| crystal | symmetry | case | functional | remark | result | lab value |
|---|---|---|---|---|---|---|
| AlSb (aluminum antimonide) | F$\bar{4}$3m, cubic | interstitial Ru | HSE06 | a lower state may be missing; spin-orbit coupling matters here, and is left out; less sure for a partly filled d or f shell; this method missed its lab check | transition level above valence band (+1/0) 0.25 eV; transition level below conduction band (+1/0) 1.50 eV | - |
| O at the S site of monolayer SnS in its puckered, phosphorene-type phase (free-standing) | - | - | rev-vdW-DF2 | the same atoms are lower as another defect; one charge is never the lowest in HSE06 (negative U); such values missed their lab check | transition level above valence band (-1/-2) 1.85 eV; transition level below conduction band (-1/-2) -0.34 eV; transition level relative to the vacuum level (-1/-2) -2.95 eV | - |
| rhombohedral BTO | R3m, rhombohedral | C dopant on an O site | HSE06 | the host's gap is unsure | transition level above valence band (+1/-2) 2.85 eV; transition level below conduction band (+1/-2) 1.44 eV | - |
| Ti atom at an interstitial site inside a suspended 1T-PtSe$_2$ monolayer | - | - | r2SCAN+rVV10 | such values missed their lab check | transition level above valence band (0/-1) 1.72 eV; transition level below conduction band (0/-1) -0.15 eV; transition level relative to the vacuum level (0/-1) -4.23 eV | - |
| wurtzite aluminum nitride | P6$_3$mc, hexagonal | Fe dopant on an Al site, in its lowest form at each charge | r2SCAN | not checked against measurements | transition level above valence band (0/-1) 3.10 eV; pressure coefficient of the transition level's height above the valence band (0/-1) 12 meV/GPa; pressure coefficient of the transition level's depth below the conduction band (0/-1) 30 meV/GPa | AlN (P63mc): defect level above the valence band = 3 eV (for Fe, acceptor, (-/0), Al site, photoluminescence excitation spectroscopy) |
| rhombohedral YOF | R-3m | H on F's site | G₀W₀@r2SCAN + r2SCAN relaxation energies | the carriers may be the host's own; a charge may not be stable; the host's gap may be too narrow; not converged with the cell's size; not checked against measurements | transition level above valence band (-1/-2) 6.92 eV | - |
| nearest-neighbor N_S–N_S pair on opposite sides of a free-standing 2H-WS$_2$ monolayer | - | - | r2SCAN+rVV10 | such values missed their lab check | transition level above valence band (0/-1) 1.12 eV; transition level below conduction band (0/-1) 0.85 eV; transition level relative to the vacuum level (0/-1) -4.83 eV; transition level above valence band (-1/-2) 1.91 eV; transition level below conduction band (-1/-2) 0.06 eV; transition level relative to the vacuum level (-1/-2) -4.04 eV | - |
| α-gallium(III) oxide | R$\bar{3}$c, rhombohedral | Au dopant on a Ga site | r2SCAN with HSE06 band edges | spin-orbit coupling matters here, and is left out; less sure for a partly filled d or f shell; the host's gap may be too narrow | transition level above valence band (+2/+1) 1.99 eV; transition level below conduction band (+2/+1) 2.65 eV; transition level above valence band (+1/0) 2.46 eV; transition level below conduction band (+1/0) 2.17 eV; transition level above valence band (0/-1) 3.43 eV; transition level below conduction band (0/-1) 1.21 eV | - |
| an adatom of In on free-standing monolayer 1T-HfS2 | - | - | r2SCAN+rVV10 + SOC | such values missed their lab check | transition level above valence band (+2/+1) -0.77 eV; transition level below conduction band (+2/+1) 2.33 eV; transition level relative to the vacuum level (+2/+1) -7.41 eV | - |
| C | Fd-3m | As on C's site next to Mg on C's site, in its lowest form at each charge | HSE06 | - | transition level above valence band (+1/0) 2.42 eV; pressure coefficient of the transition level's height above the valence band (+1/0) 9 meV/GPa; pressure coefficient of the transition level's depth below the conduction band (+1/0) -4 meV/GPa | - |
| Cl substituting for O in free-standing monolayer SnO | - | - | r2SCAN+rVV10 | the same atoms are lower as another defect; such values missed their lab check | transition level above valence band (+1/0) 1.79 eV; transition level below conduction band (+1/0) 1.62 eV; transition level relative to the vacuum level (+1/0) -4.06 eV; transition level above valence band (0/-1) 2.50 eV; transition level below conduction band (0/-1) 0.92 eV; transition level relative to the vacuum level (0/-1) -3.36 eV | - |
| N_O in amorphous In-Ga-Zn-O (In:Ga:Zn = 2:1:2) | - | at an O site originally bonded to Ga at 1.94 Å, Zn at 1.98 Å, Zn at 1.99 Å, In at 2.22 Å | HSE06 | a learned potential made the glass; not checked against measurements, and a related check on crystals missed; one site in one model; includes a lasting rearrangement of the glass | transition level above valence band (+1/-1) 1.70 eV | - |